Simulation summary

Crystal	Space group	System	Theory	Remark	Result
adsorbed B2H6 on fluorinated bixbyite-phase Y2O3(111) with a bridging F density of 3.1 nm⁻²	-	undissociated, 0.52 molecules/nm²	r2SCAN+rVV10	at best metastable, as a reacted form is lower in r2SCAN+rVV10	shortest adsorbate–surface H–Y distance 2.65 angstrom; largest B-H bond length change upon adsorption 0.024 angstrom
RuHF4 + H2 → RuH2F3 + HF protolysis transition state in the gas phase	-	quartet path, step 1 of 2	ωB97X-D3(BJ)	-	length of the Ru–F bond that is cleaved in the reaction 2.05 angstrom; Mayer bond order of the Ru–F bond broken in the reaction 0.38; length of the H-H bond cleaved in the reaction 0.99 angstrom; Mayer bond index of the scissile H–H bond 0.49; Ru-H internuclear distance for the bond formed in going from reactants to products 3.63 angstrom; Mayer bond order of the new Ru–H bond made by the reaction 0.13
vacancy-compensated Pr-doped Hf0.5Zr0.5O2 (monoclinic, P21/c) with 18.8% Pr on cation sites and 4.69% vacancies on O sites	-	σ = 0, single SQS configuration, Hf13Zr13Pr6O61	LDA	not checked against measurements; the monoclinic phase is strongly distorted	min(apc, bpc, cpc) 5.174 angstrom; pseudocubic lattice parameter bpc, with apc ≤ bpc ≤ cpc 5.210 angstrom; max(apc, bpc, cpc) 5.307 angstrom
diamond(111), with one H on each top C atom	-	recoil ejection of C from the surface, kick along the outward normal to the C atom, which has 4 C-C bonds to the surface and lies 1.59 Å below the highest atom, 0.88 nm² cell at 0 K, one trajectory after a recoil of 25.55 eV	r2SCAN molecular dynamics	-	magnetic moment from the spin density inside the C's atomic spheres at a simulation time of 39.54 fs 1.12 Bohr magnetons; magnetic moment from the spin density inside the C's atomic spheres at a simulation time of 51.78 fs 1.10 Bohr magnetons; magnetic moment from the spin density inside the C's atomic spheres at a simulation time of 63.2 fs 1.10 Bohr magnetons
HfZrO4	Pc	Mg on Hf's site next to interstitial H, net spin 0 μB at charge +1 and 1 μB at charge 0	HISS	one charge is never the lowest (negative U); one vibration describes it poorly; the host also self-traps holes; such barriers missed their lab check, and real ones can be far lower	height of the crossing point above the initial-state minimum in the configuration coordinate diagram, hole capture at q = 0 0.55 eV
V atom inserted into amorphous Ni55W45	-	seeded in the largest open-volume sites and relaxed, site-averaged	RPBE on r2SCAN geometries	not checked against measurements; a learned potential made the glass	insertion energy relative to bulk V -0.16 eV; solution energy at the saddle point of the lowest-barrier hop, relative to bulk V 2.11 eV
amorphous Ga-Zn oxide (Ga:Zn = 5:1)	-	Ga atom (bonded to 4 O at 1.81 to 1.85 Å) (the 2nd highest in coupling of 3 such), defect-free, quenched sample 6	HSE06 on r2SCAN geometries	such values missed their lab check; a learned potential made the glass	⁷¹Ga QCC (C_Q) -7.7 MHz
tetragonal P42/nmc Hf0.75Zr0.25O2 with Ti substituting 6.25% of the cations	-	σ = 0, single SQS configuration, Hf23Zr7Ti2O64	r2SCAN+rVV10	this method missed its lab check; the tetragonal cell is distorted, and is tetragonal only on average; the cell is held, and may deform if free; linear only in small fields	average low-frequency dielectric constant at constant strain 54.1; lowest principal clamped static permittivity ε^S 18.8; intermediate principal clamped static permittivity ε^S 59.8; highest principal component of the static clamped-strain permittivity 83.7
reaction NiCp(NO)* → Ni(Cp)* + NO* on Ni/Si-terminated NiSi(111) precovered with 4.3 I per nm²	-	1.16 nm² surface supercell	harmonic transition-state theory on optB88-vdW//rev-vdW-DF2	the same calculation in rev-vdW-DF2 missed its lab check on clean surfaces' barriers; the layer rearranges into a higher form than its reference, and a lower one may exist; a lower path, on which other bonds change too, may exist; may be too fast, as any rise to the separated fragments isn't counted	base-10 logarithm of the forward reaction rate constant in s⁻¹ at 200 °C 5.4; base-10 logarithm of the forward reaction rate constant in s⁻¹ at 300 °C 6.7; base-10 logarithm of the forward reaction rate constant in s⁻¹ at 400 °C 7.5; log₁₀ of the reaction probability per gas-surface collision at 300 °C, without blocking by the layer 0.0
InGaZnO4	P2/m, No. 10	Re_Ga center, Ga and Zn ordered in rows, charge +2, spin 1, about Cs symmetry, nucleus: O with 1 Re at 1.86 Å, 1 Ga at 1.99 Å and 1 Zn at 2.11 Å, 1.86 Å from the atom with the most spin, mean of 2 alike	HSE06	-	smallest-magnitude principal value of the ¹⁷O hyperfine tensor 4.67 MHz; intermediate-magnitude principal value of the ¹⁷O hyperfine tensor 6.07 MHz; ¹⁷O principal hyperfine coupling constant (largest in magnitude) -22.7 MHz; core correction A1c to the ¹⁷O Fermi-contact hyperfine coupling 5.69 MHz
gas-phase reaction Sc(CH3O)2Cl + CH3OH → Sc(CH3O)3 + HCl	-	-	collision-limit rate theory on PW6B95-D3(BJ)//ωB97X-D3(BJ)	the same calculation in ωB97M-V missed its lab check on rates; no saddle was found, and the real rate may be far lower	log10 of an upper limit on the rate constant (cm³ molecule⁻¹ s⁻¹) at 100 °C in the high-pressure limit -16.3; log10 of an upper limit on the rate constant (cm³ molecule⁻¹ s⁻¹) at 200 °C in the high-pressure limit -15.0; log10 of an upper limit on the rate constant (cm³ molecule⁻¹ s⁻¹) at 300 °C in the high-pressure limit -14.1; log10 of an upper limit on the rate constant (cm³ molecule⁻¹ s⁻¹) at 400 °C in the high-pressure limit -13.5
Si vacancy near the Si4O5N2/Si(001) interface	-	3.4 Å into the Si from interface 1, at a site bonded to 4 Si	HSE06	one site in one model; the defect moves or rebonds away from this site	net spin polarization N↑ − N↓ in charge state -3 1 Bohr magnetons; minimum Si–Si distance across the vacancy (q = -3) 2.39 angstrom; largest Hirshfeld-projected spin on any one atom, an Si atom, charge state -3 0.17 Bohr magnetons
theta-Al2O3	C2/m	Ga on Al's site next to Si on Al's site, charge 0, spin 1/2, on the Al site with 4 O at a mean 1.77 Å and the Al site with 4 O at a mean 1.77 Å, about C1 symmetry, nucleus: Si with 4 O at 1.66 to 1.72 Å, part of the defect and with the most spin	r2SCAN on HSE06 geometries	this charge is never the stable one	integrated spin magnetization in the atom's Voronoi volume 0.252 electrons
TiSi	Pnma, No. 62	P_i migration, ∥ [010] (fastest axis), P_PH3 = P_H2 = 1 bar, dilute behavior assumed, formation of compound phases excluded	r2SCAN + harmonic transition-state theory	not checked against measurements	log10 P (permeability in atoms/m/s, T = 100 °C) -37.4; log10 P (permeability in atoms/m/s, T = 400 °C) -10.7; log10 P (permeability in atoms/m/s, T = 800 °C) 1.8
amorphous In-Ga-Zn oxide (In:Ga:Zn = 1:4:1)	-	Ga atom (bonded to 4 O; 3.12 Å from the defect) at interstitial H (charge +1; as a hydroxyl; nearest metals Ga at 2.5 Å, Ga at 2.5 Å, Ga at 2.8 Å, Ga at 2.8 Å and In at 3.0 Å)	HSE06 on r2SCAN geometries	such values missed their lab check; a learned potential made the glass	⁷¹Ga QCC (C_Q) 5.1 MHz
beta-Ga2O3	-	V_Ga-H_i, 4-coordinate Ga site, mean Ga–O bond length 1.84 Å, spin-only moments 1 μB (charge -1) and 0 μB (charge -2), charge -1 in a higher-lying local minimum	HSE06	such energies were too low in their lab check	vertical PL energy, conduction band electron captured by the defect at q = -1 1.32 eV; Franck-Condon photoionization energy for electron release from charge -2 3.77 eV
the reaction AlH(CH3)2* → Al(CH3)2* + H* on Al-terminated RuAl(100) precovered with 2.5 (EtCp) per nm²	-	1.61 nm² cell	harmonic transition-state theory on optB88-vdW//rev-vdW-DF2	the same calculation in rev-vdW-DF2 missed its lab check on clean surfaces' barriers; the layer rearranges into a higher form than its reference, and a lower one may exist; the search may have missed a lower arrangement of the layer	base-10 logarithm of the forward reaction rate constant in s⁻¹ at 200 °C -1.9; base-10 logarithm of the forward reaction rate constant in s⁻¹ at 300 °C 0.8; base-10 logarithm of the forward reaction rate constant in s⁻¹ at 400 °C 2.6; log₁₀ of the reaction probability per gas-surface collision at 300 °C, without blocking by the layer -8.4
ZrO2 in the antipolar Pbca structure, dual-substituted on the cation sublattice with 9.38% Y and 9.38% V	-	σ = 0, single SQS configuration, Zr26Y3V3O64	r²SCAN	not checked against measurements	calculated bandgap energy (counting any defect levels) 2.0 eV
the reaction ZrF4* + SiCl3* → ZrF3* + SiCl3F* on Si-terminated ZrSi2(021) (axes c < a < b)	-	-	rev-vdW-DF2	this method puts whole depositions too far uphill	ΔE of reaction with adsorbates at infinite separation 0.84 eV
aqueous cleavage of the Si-P bond of SiH2(OH)-PH2 (a cluster model of phosphorus-doped silicon) by water (helped by H3PO4)	-	3 additional explicit water molecules, 1 M etchant, associative mechanism	ωB97M-V/C-PCM//B3LYP-D4	this method missed its lab check; the change with temperature is unreliable	log10 of the per-bond transition state theory rate in s⁻¹ at 80 °C in 1 M etchant -1.0; log10 of the per-bond transition state theory rate in s⁻¹ at 160 °C in 1 M etchant -0.2
reaction Ir(C2H4)2(acac)* + H* → Ir(C2H4)2* + Hacac* on Ir(100)	-	Hacac: acetylacetone (enol), acac: acetylacetonate	harmonic transition-state theory on optB88-vdW//rev-vdW-DF2	the same calculation in rev-vdW-DF2 missed its lab check on barriers; a bond is so stretched that an adsorbate may be little more than its pieces; the saddle is only one stage's, and another may be higher; DFT didn't follow the whole path; an earlier saddle may be higher	log10 of the reverse rate constant in s⁻¹ at 300 °C, per site at unit coverages -3.2
wurtzite AlN	P63mc	Hf on Al's site next to Sc on Al's site, charge +1, atom: Hf with 4 N at 2.01 to 2.04 Å, part of the defect	r2SCAN ΔSCF	such values missed their lab check, which had only other elements; the frozen core may make Hf's shifts 10 to 20% too large	Hf 4f BE shift referenced to the hafnium-on-aluminum defect with charge +1 -0.11 eV; initial-state term of ΔEB(Hf 4f) (reference: Hf on the Al site, defect charge +1) -0.10 eV; final-state contribution to the Hf 4f core-level shift relative to Hf on the Al site in charge state +1 -0.01 eV
decomposition of HF* to F* and H* on the (10-12) surface of NbSi2, Si-terminated and precovered with 16.3 F per nm²	-	1.53 nm² surface supercell	harmonic transition-state theory on optB88-vdW//rev-vdW-DF2	the same calculation in rev-vdW-DF2 missed its lab check on clean surfaces' barriers; the surface itself rearranges; the layer has a lower arrangement that the search missed; the barrier may be too high, as the path starts above the reactants' lowest state; the layer rearranges into a higher form than its reference, and a lower one may exist; may include a further rebuilding of the surface	base-10 logarithm of the forward reaction rate constant in s⁻¹ at 200 °C -0.9; base-10 logarithm of the forward reaction rate constant in s⁻¹ at 300 °C 1.3; base-10 logarithm of the forward reaction rate constant in s⁻¹ at 400 °C 2.8
reaction Cu(iPr-amd)* + H* → Cu* + HiPr-amd* on Al/Cu-terminated θ-CuAl2(101)	-	HiPr-amd: N,N'-diisopropylacetamidine, iPr-amd: N,N'-diisopropylacetamidinate	r2SCAN+rVV10//rev-vdW-DF2	the same calculation in rev-vdW-DF2 missed its lab check	E_act vs. separately adsorbed reactants 1.62 eV